Calculated properties

Task: estimate the r²SCAN result for WRuIr$_2$ (Cmcm).
Answer: mean W Bader volume 12.3 Å3, mean Ru Bader volume 13.4 Å3 and mean Ir Bader volume 15.7 Å3